DFT results

Within DFT (r2SCAN), N substituting for O (site 2 of 4) in Ti3SnO8 in P2 (1 in 32) is found to have a unit cell dimension a of 4.603 Å, a length of lattice vector b of 5.595 Å, a unit cell dimension c of 4.985 Å, an average bond length at the dopant site (3 nearest neighbors) of 2.033 Å and a lattice volume change on a per-atom basis of 0.474 %. Sr12Y6CdAg11 in Amm2 was studied in DFT (r2SCAN), where its unit cell dimension a equals 14.28 Å, its length of lattice vector b equals 11.57 Å and its unit cell dimension c equals 11.53 Å. Within DFT (r2SCAN), keatite (silicon dioxide) in P43212, No. 96 is found to have a unit cell dimension a of 7.517 Å and a unit cell dimension c of 8.855 Å. In the lab, it shows a = 7.46, c = 8.6 Å (keatite). cubic CaLaAuGe (calcium lanthanum gold germanide) in F-43m, No. 216 was studied in DFT (r2SCAN), where its unit cell dimension a equals 7.409 Å. Within DFT (PBEsol), Ba2PrSbO6 in R-3 is found to have a unit cell dimension a of 6.054 Å, a unit cell dimension c of 14.68 Å, a density of 6.768 g/cm³, an average nearest-neighbor distance of 2.196 Å and a shortest interatomic distance of 2.024 Å. As measured, Ba2PrSbO6 (Fm-3m) has a density of 6.676 g/cm³. The point defect Cl_I (site 1 of 2) in rhombohedral Na2SrSnI6 (sodium strontium tin iodide) in R3, No. 146 (substituted fraction x = 1/18) was studied in hybrid DFT (HSE06), where its unit cell dimension a equals 8.082 Å, its unit cell dimension c equals 21.91 Å, its average bond length at the dopant site (4 nearest neighbors) equals 2.946 Å and its lattice volume change on a per-atom basis equals -1.907 %. Within DFT (r2SCAN), the point defect Sb_Se (next to 1 Cu and 2 Sc) in monoclinic BaScCuSe3 (barium scandium copper selenide) in P21/m, No. 11 (substituted fraction x = 1/12) is found to have a unit cell dimension a of 8.622 Å, a length of lattice vector b of 4.047 Å, a unit cell dimension c of 9.276 Å, an average bond length at the dopant site (3 nearest neighbors) of 2.762 Å and a lattice volume change on a per-atom basis of 2.023 %. rhombohedral intermetallic Sc4Pd2NiZn in R-3m, No. 166 was studied in DFT (r2SCAN), where its unit cell dimension a equals 4.629 Å and its unit cell dimension c equals 22.62 Å. hexagonal In2SeS in P-6m2, No. 187 was studied in rev-vdW-DF2, where its unit cell dimension a equals 3.973 Å and its unit cell dimension c equals 16.61 Å. The point defect As_Si (6-fold site) in hexagonal Pt2Si3 (platinum silicide) in P63/mmc, No. 194 (substituted fraction x = 1/24) was studied in DFT (r2SCAN), where its unit cell dimension a equals 3.921 Å, its unit cell dimension c equals 12.02 Å, its average bond length at the dopant site (6 nearest neighbors) equals 2.688 Å and its lattice volume change on a per-atom basis equals 0.702 %. Within DFT (r2SCAN), the point defect Mn_Ta (next to 3 Nb and 5 W) in trigonal intermetallic Ta3NbW8 in P3m1, No. 156 (substituted fraction x = 1/12) is found to have a unit cell dimension a of 4.523 Å, a unit cell dimension c of 11.07 Å, an average bond length at the dopant site (8 nearest neighbors) of 2.717 Å and a lattice volume change on a per-atom basis of -0.720 %. The point defect Al_Sn in monoclinic ZrSnS2Se2 in Cc, No. 9 (substituted fraction x = 1/4) was studied in DFT (r2SCAN), where its unit cell dimension a equals 10.52 Å, its length of lattice vector b equals 10.77 Å, its unit cell dimension c equals 7.400 Å, its average bond length at the dopant site (6 nearest neighbors) equals 2.527 Å and its lattice volume change on a per-atom basis equals -2.808 %. The point defect Hg_Sb in monoclinic ScTl2SbTe4 in P2/m, No. 10 (substituted fraction x = 1/4) was studied in DFT (r2SCAN), where its unit cell dimension a equals 7.644 Å, its length of lattice vector b equals 4.336 Å, its unit cell dimension c equals 8.283 Å, its average bond length at the dopant site (6 nearest neighbors) equals 3.072 Å and its lattice volume change on a per-atom basis equals -1.438 %. Within DFT (r2SCAN), Si substituting for Al (site 1 of 2) in Ga3Al2BAs6 in P3m1 (1 in 6) is found to have a unit cell dimension a of 3.913 Å, a unit cell dimension c of 19.27 Å, an average bond length at the dopant site (4 nearest neighbors) of 2.377 Å and a lattice volume change on a per-atom basis of -0.205 %. The point defect Pd_Mo in molybdenum(VI) oxide-II in P21/m, No. 11 (substituted fraction x = 1/8) was studied in r2SCAN+rVV10, where its unit cell dimension a equals 3.904 Å, its length of lattice vector b equals 3.707 Å, its unit cell dimension c equals 7.002 Å, its average bond length at the dopant site (4 nearest neighbors) equals 1.926 Å and its lattice volume change on a per-atom basis equals -0.462 %. Within DFT (r2SCAN), the point defect Ge_Al in tetragonal Sc2GaAlN4 (scandium gallium aluminum nitride) in I-4, No. 82 (substituted fraction x = 1/4) is found to have a unit cell dimension a of 4.707 Å, a unit cell dimension c of 9.116 Å, an average bond length at the dopant site (4 nearest neighbors) of 1.883 Å and a lattice volume change on a per-atom basis of 0.314 %.